- cinnabar-type HgSe: DFT-HSE06 theoretical VBM–CBM gap 1.25 eV; vs experimental value: HgSe (F-43m): band gap 0.0 eV (zero-gap material)
- Cs₂LaLuO₄ (space group C2/m, no. 12): DFT-HSE06 theoretical VBM–CBM gap 3.88 eV
- Cs3ScCl6 (space group Fm-3m): DD-r2SCANH with spin-orbit coupling theoretical VBM–CBM gap 8.05 eV
- MnF₃ (space group P3₁21, no. 152): r2SCAN+U theoretical VBM–CBM gap 0.65 eV
- Na₃AgS₂ (space group Ibam, no. 72): DFT-HSE06 theoretical VBM–CBM gap 3.25 eV
- ZnCo2S4 (space group Fd-3m): DFT-r2SCAN theoretical VBM–CBM gap 1.00 eV
- CsSb3F10 (space group C2/m): evGW0 theoretical VBM–CBM gap 4.04 eV
- Be(H₂PO₂)₂ (space group P4₁2₁2, no. 92): r2SCAN+rVV10 theoretical VBM–CBM gap 6.43 eV
- CsBaBi (space group Pnma, no. 62): r2SCAN+rVV10 theoretical VBM–CBM gap 1.22 eV
- HfSnS3 (space group Pnma): DFT-r2SCAN theoretical VBM–CBM gap 1.42 eV
- TlPb₂Br₅ (space group I4/mcm, no. 140): DD-r2SCANH with spin-orbit coupling theoretical VBM–CBM gap 3.67 eV
- LiSmOs (space group P4/nmm, no. 129), without spin polarization: DFT-r2SCAN (remark: 4f levels left out) theoretical VBM–CBM gap 0.00 eV